CsTlZn2Sb2 (P-3m1), neutral Zn vacancy, 24-atom cell, from the pure elements by vdW-DF-C09 (remark: doubtful: it includes the strain energy of another functional's geometry) → formation energy 1.21 eV
monoclinic Pt₂Ni₅ (C2/m, monoclinic), (001) surface, film thickness 17.0 Å by MEAM (force field) → γ_surf 1.84 J m⁻²
monoclinic Mo₂S₃Te (P2/m, monoclinic), atomically thin sheet, 3 monolayers by r2SCAN+D3(BJ) → calculated direct band gap 1.400 eV
cubic Nb₃Ru (Fm3̄m, cubic) by PBEsol → density of states N(E) averaged over approximately EF ± 0.4 eV 0.601 states/eV per atom
layered perovskite SRO214 (I4/mmm, tetragonal), substitutional nitrogen on the oxygen site (N(O)) (next to 1 Ru), site fraction 1/20 by r2SCAN+rVV10 → density of states N(E) averaged over approximately EF ± 0.4 eV 0.503 states/eV per atom
TiS₂I₂, atomically thin sheet by r2SCAN+D3(BJ) → calculated maximum gap around the Fermi energy 1.020 eV, calculated HOMO-LUMO energy gap ΔEHL 1.020 eV
rhombohedral SrCu (R3̄m, rhombohedral) by PET-MAD-S 1.6 (machine-learned potential) → V/N 31.3 Å^3/atom
monoclinic Rh₅Cu (C2/m, monoclinic), (010) surface, film thickness 7.5 Å by BLYP → WF 4.82 eV
Sn4Ge4SSe7 (Pm), neutral S-on-Se antisite (site 5 of 5), 32-atom cell by HSE06 → calculated maximum gap around the Fermi energy 1.072 eV, calculated HOMO-LUMO energy gap ΔEHL 1.072 eV
Mg2VO4 (Fd-3m), Cr substituting for V, 1 in 4 by r2SCAN (remark: doubtful: this method may have relaxed the cell to another structure than the given one) → density of states N(E) averaged over approximately EF ± 0.4 eV 0.196 states/eV per atom
La4Ni3Pt3Mn2Si8 (C2) by r2SCAN → density of states N(E) averaged over approximately EF ± 0.4 eV 0.445 states/eV per atom, electron spin polarization in an energy window around EF 5.38 %, largest single-site spin moment (m_max) 3.644 μB, E_mix (ref. La₂Ni₃MnSi₄ and La₂Pt₃MnSi₄, both P4̄m2) -5.614 meV/atom
cubic Ni₃InN (Pm3̄m, cubic), substitutional scandium on the indium site (Sc(In)), site fraction 1/8 by rev-vdW-DF2 → density of states N(E) averaged over approximately EF ± 0.4 eV 0.484 states/eV per atom
orthorhombic vanadium(IV) oxide (VO₂) (Cmcm, orthorhombic), (110) surface, film thickness 14.0 Å by PBEsol → WF 4.55 eV [experiment: VO2 (P21/c): work function = 4.81 eV]
rhombohedral K₅LiSb₂ (R3̄m, rhombohedral) by PBEsol → bulk modulus B0 14 GPa
rhombohedral NdOF (R-3m), (11-20) surface, 5.9 Å film by PBEsol (remark: doubtful: the run may have ended in a false, metastable or unconverged electronic or spin state) → conduction band minimum below the vacuum level 2.58 eV
monoclinic YSeO₃F (P2₁/c, monoclinic) by SevenNet-l3i5 (machine-learned potential) → formation energy -2.39 eV atom⁻¹
tetragonal MgAg₂SnTe₄ (I4̄, tetragonal), substitutional lead on the silver site (Pb(Ag)) (site 2 of 2), site fraction 1/8 by BLYP (remark: doubtful: it includes the strain energy of another functional's geometry) → substitutional energy -0.12 eV
Mo₂GaC MAX phase, substitutional boron on the carbon site (B(C)), site fraction 1/8 by PBEsol → density of states N(E) averaged over approximately EF ± 0.4 eV 0.568 states/eV per atom
rhombohedral CsICl₆ (R3̄m, rhombohedral), (112̄0) surface, film thickness 10.0 Å by mBEEF → ionization potential (IP) 7.80 eV
AgCu2I4 (P-42m), neutral I vacancy, 28-atom cell by GFN1-xTB (tight binding) → density of states N(E) averaged over approximately EF ± 0.4 eV 1.431 states/eV per atom
rhombohedral Ni₂CuAl (R3̄m, rhombohedral), substitutional silicon on the aluminum site (Si(Al)), 12.5% Si substitution by PBEsol (remark: doubtful) → cell spin magnetic moment 0.000 μB, largest single-site spin moment (m_max) 0.000 μB
tetragonal PtAgCuAl₉ (P4mm, tetragonal), neutral carbon interstitial (Cᵢ), supercell of 48 atoms by PBEsol → density of states N(E) averaged over approximately EF ± 0.4 eV 0.312 states/eV per atom
Nb16CuRh15 (I4/mmm) by mBEEF → density of states N(E) averaged over approximately EF ± 0.4 eV 0.826 states/eV per atom
triclinic TaNbNi₁₀ (P1̄, triclinic) by MS0 (remark: doubtful: it includes the strain energy of another functional's geometry) → formation energy -0.15 eV atom⁻¹